DFT results

With r2SCAN+rVV10, we obtain for Bi3 Ca2 La4 N2 (space group I4/mmm, #139) a Bi 6p orbital occupancy per atom of 4.1, a centre of gravity of the occupied Bi 6p states with respect to the Fermi energy of -2.12 eV, a N 2p orbital occupancy per atom of 4.1 and a centre of gravity of the occupied N 2p states with respect to the Fermi energy of -2.69 eV.

Calculations on Na2AgAs (space group Cmcm) with r2SCAN yield a G-modulus of 18.6 GPa, an elastic modulus of 46.9 GPa, a Poisson's ratio of 0.26, a mass density of 4.18 g/cm^3, a bulk modulus of 31.8 GPa and a universal anisotropic index of 1.3.

Calculations on As4 Hf1 Ni2 Pd2 Ti2 (space group Pm, #6) with r2SCAN yield a G-modulus of 64.4 GPa, an elastic modulus of 168 GPa, a Poisson's ratio of 0.31, a mass density of 8.52 g/cm^3, a bulk modulus of 143 GPa and a universal anisotropic index of 0.12.

Calculations on BaSb2B2O7 (space group R32) with r2SCAN with spin–orbit coupling yield an energy separation of the spin-split valence bands of 0.00 meV and a conduction-band spin splitting Δc of 4 meV.

Calculations on Rh2 Sc3 Si3 (space group Cmcm, #63) with r2SCAN yield a Drude plasma frequency of 2.32 eV, an rms band velocity at the Fermi level of 2.74 ×10⁵ m/s, a ρλ of 26.7 ×10⁻¹⁶ Ω m², a smallest intraband plasma frequency of 1.77 eV, a largest principal plasma frequency of 2.89 eV and a resistivity–mean free path product along the best axis of 17.8 ×10⁻¹⁶ Ω m².

With r2SCAN, we obtain for Hf3 Rh3 Ti2 (space group P63/mcm, #193) a cell volume per atom of 17.4 Å³ per atom.

Calculations on Sc13Ag2 (space group P-1) with r2SCAN yield an average volume of scandium atoms by Bader partitioning of 21.0 Å3 and an average volume of silver atoms by Bader partitioning of 37.2 Å3.

Calculations on Bi1 Pd1 Pt5 (space group P4/mmm, #123) with r2SCAN yield a 450 nm reflectance of 62 %, a 550 nm reflectance of 69 %, a 633 nm reflectance of 70 % and a 650 nm reflectance of 70 %.

Calculations on AgCu3V4O12 (space group Im-3) with r2SCAN yield a spin polarization at EF of -100 %.

With r2SCAN, we obtain for Sc3Mg (space group P63/mmc) a 450 nm reflectance of 52 %, a 550 nm reflectance of 52 %, a 633 nm reflectance of 48 % and a 650 nm reflectance of 49 %.

With r2SCAN, we obtain for Ge4 Ir3 La2 Ru1 (space group P-4m2, #115) an interband imaginary permittivity ε″ at 0.5 eV of 46, an interband imaginary permittivity ε″ at 0.75 eV of 33, an interband imaginary permittivity ε″ at 1 eV of 34, an interband imaginary permittivity ε″ at 1.25 eV of 25, an interband imaginary permittivity ε″ at 1.5 eV of 22 and an interband imaginary permittivity ε″ at 2 eV of 17.

Calculations on Al1 Pd1 Y2 (space group Fm-3m, #225) with r2SCAN yield an Y 4d orbital occupancy per atom of 2.0, a centre of gravity of the occupied Y 4d states with respect to the Fermi energy of -2.12 eV, a Pd 4d orbital occupancy per atom of 9.3, a centre of gravity of the occupied Pd 4d states with respect to the Fermi energy of -3.12 eV, an Al 3p orbital occupancy per atom of 2.5 and a centre of gravity of the occupied Al 3p states with respect to the Fermi energy of -1.81 eV.

With r2SCAN, we obtain for Al4 Cu3 Ni1 (space group P4/mmm, #123) an average volume of nickel atoms by Bader partitioning of 18.4 Å3, an average volume of copper atoms by Bader partitioning of 17.8 Å3 and an average volume of aluminum atoms by Bader partitioning of 7.2 Å3.

With r2SCAN, we obtain for Ca8 Ir2 Pt1 (space group Cm, #8) a g(EF) of 0.61 per eV per atom.

Calculations on Cl8 Ge2 Rb1 V1 (space group P-1, #2) with r2SCAN+U+rVV10 yield a Js of 0.075 T.

Calculations on Ca5 Cu4 (space group P21/c, #14) with r2SCAN yield a resistivity × MFP, worst axis of 27.8 ×10⁻¹⁶ Ω m².

Calculations on NbS2ICl (space group P-1) with r2SCAN+rVV10 shifted to the HSE06 gap yield a refractive index in the long-wavelength limit of 2.51, an ε_inf of 6.30, an index of refraction at 589 nm of 2.69, a long-wavelength birefringence of 0.232, a 589 nm birefringence of 0.325 and an absorption threshold for vertical transitions at α = 1 μm⁻¹ of 2.62 eV.

With r2SCAN, we obtain for Al5 Ba2 Mg12 (space group R-3m, #166) a g(EF) of 0.31 per eV per atom.

Calculations on Cu2 Mn1 S4 Sb1 (space group I-42m, #121) with HSE06 yield a calculated band gap Eg of 0.00 eV.

Calculations on C16H16O7 (space group Fdd2, #43) with r2SCAN+rVV10 shifted to the HSE06 gap yield a refractive index in the long-wavelength limit of 1.63, an ε_inf of 2.66, an index of refraction at 589 nm of 1.65, a long-wavelength birefringence of 0.075, a 589 nm birefringence of 0.084 and a reciprocal dispersive power of 54.

Calculations on K2NaCo(CN)6 (space group P21/c) with r2SCAN yield a N 2p orbital occupancy per atom of 3.7 and an occupied N 2p band center relative to the valence band maximum of -1.95 eV.

Calculations on LaYPd4Sn2 (space group P-6m2) with r2SCAN yield an interband imaginary permittivity ε″ at 3 eV of 10 and an interband imaginary permittivity ε″ at 5 eV of 8.3.

Calculations on Pu2 S6 Sc1 Tl3 (space group C2/m, #12) with r2SCAN+rVV10 yield an average Bader charge of Tl of 0.60 e, an average Bader charge of Sc of 1.87 e, an average Bader charge of Pu of 1.80 e and an average Bader charge of S of -1.21 e.

Calculations on PtAu5Zn6 (space group Immm) with r2SCAN yield a g(EF) of 0.24 per eV per atom.

Calculations on Sc2VPd9 (space group P4/mmm) with r2SCAN yield a Sc 3d orbital occupancy per atom of 1.7, a centre of gravity of the occupied Sc 3d states with respect to the Fermi energy of -2.69 eV, a V 3d orbital occupancy per atom of 3.6, a centre of gravity of the occupied V 3d states with respect to the Fermi energy of -2.13 eV, a Pd 4d orbital occupancy per atom of 9.3 and a centre of gravity of the occupied Pd 4d states with respect to the Fermi energy of -2.92 eV.

With r2SCAN+rVV10, we obtain for Br4 Li1 Tl1 Zn1 (space group P21/m, #11) a formation energy from the elements of -1.18 eV atom⁻¹.

Calculations on Mo1 Nb4 Ta3 (space group P4/mmm, #123) with r2SCAN yield a Ta 5d orbital occupancy per atom of 3.9, a centre of gravity of the occupied Ta 5d states with respect to the Fermi energy of -1.66 eV, a Nb 4d orbital occupancy per atom of 4.3, a centre of gravity of the occupied Nb 4d states with respect to the Fermi energy of -1.78 eV, a Mo 4d orbital occupancy per atom of 5.3 and a centre of gravity of the occupied Mo 4d states with respect to the Fermi energy of -1.86 eV.

Calculations on Al3 Mn1 Ti4 (space group P4/mmm, #123) with r2SCAN yield a lightness (L*) of 78, a color coordinate a* of 0.00, a CIELAB b* of 0.00 and a C* of 0.00.

Calculations on B2 Co2 N3 Sc3 (space group I4/mmm, #139) with r2SCAN yield a cell volume per atom of 10.2 Å³ per atom.

With r2SCAN, we obtain for Cu3 Mg2 (space group Cmce, #64) a resistivity × MFP, worst axis of 13.1 ×10⁻¹⁶ Ω m².

Calculations on Ho4Ir7Ge6 (space group Im-3m) with r2SCAN yield a bare intraband plasma frequency ħω_p of 2.54 eV, a lowest plasmon frequency of 17.73 eV, a solar absorptance αs (opaque) of 54 %, a VLT (10 nm film) of 18 % and a mean imaginary dielectric constant ε₂ due to interband transitions at wavelengths of 800 to 2500 nm of 12.

With r2SCAN+rVV10, we obtain for Cd1 Cl6 K1 Rb3 (space group R-3c, #167) an electron effective mass of 0.53 m_0.